Computed values

Task: estimate the r²SCAN+rVV10 result for the reaction SiCl3CH3(g) → SiCl2CH3* + Cl* (dissociative adsorption) at two neighbouring top atoms (bare C and bare C) on otherwise H-covered 4H-SiC(000-1) (0.98 nm² cell).
Answer: R(Si-C) in the transition-state geometry, new bond 3.35 Å, R(Cl-C) in the transition-state geometry, new bond 2.17 Å, TS bond length of the Si–Cl bond that is cleaved 2.14 Å and lower bound on the imaginary frequency of the transition state 135 cm^-1